When SrPdGe3 [I4mm] (r2SCAN structure) is calculated with LAK + Boltzmann transport with a constant mean free path (remark: the same calculation in r2SCAN missed its lab check; a component's sign depends on the scattering that is assumed), the low-field ordinary Hall constant at 295 K for a field applied along the a direction (positive if hole-like) is -0.850 ×10⁻¹⁰ m³/C, the ordinary weak-field Hall coefficient at 295 K with the field along the c axis (negative for electron-like carriers) is 2.69 ×10⁻¹⁰ m³/C and the orientationally averaged weak-field ordinary Hall coefficient at 295 K is 0.331 ×10⁻¹⁰ m³/C.
When Ta-for-Ti substitution at the (100) 180° domain wall of tetragonal PbTiO3 (with a and b clamped to SrTiO3, charge +1, defect at (0.5, 0.5, 0.5) of the non-polar parent's cell, one defect per 65 Å² of wall, wall moving held flat) is calculated with PBEsol on r2SCAN+rVV10 geometries (remark: not checked against measurements; uncorrected for its images' field, which can attract the wall), the migration barrier for the domain-wall step through the defect, easier direction is 0.268 eV, the domain-wall step barrier through the defect, harder direction is 0.269 eV, the maximum cumulative energy rise as the domain wall passes the defect, easier direction is 0.356 eV and the overall DW propagation barrier across the defect site (harder direction) is 0.357 eV.
We ran r2SCAN+rVV10 on the short-circuited Mo(110)/Pca2_1-Hf0.5Zr0.5O2(001)/Mo(110) heterostructure (8 cation planes thick, ordered alloy, at +2% biaxial strain, bcc Mo strained to fit the film, abrupt single-domain model, polarization counted from cubic fluorite, planes counted from the interface that the polarization points away from) (remark: not checked against measurements) and found that its cation ⟨q_Bader⟩ in cation layer 1 is 2.43 e, its cation ⟨q_Bader⟩ in cation layer 2 is 2.67 e, its cation ⟨q_Bader⟩ in cation layer 3 is 2.67 e, its cation ⟨q_Bader⟩ in cation layer 4 is 2.67 e, its cation ⟨q_Bader⟩ in cation layer 5 is 2.67 e and its cation ⟨q_Bader⟩ in cation layer 6 is 2.67 e.
We ran DFT (r2SCAN) on a defect pair of a vacant nitrogen site and a tin substitutional on gallium in gallium nitride GaN (charge 0, atom: N with 3 Ga at 1.96 to 1.98 Å and 1 Sn at 2.17 Å, 2.2 Å from the defect) (remark: the vacancy's electrons may be shared out unevenly) and found that its N Bader charge q (ground state) is -1.59 e and its shift in the QTAIM atomic charge of N from its value in the defect-free crystal is 0.02 e.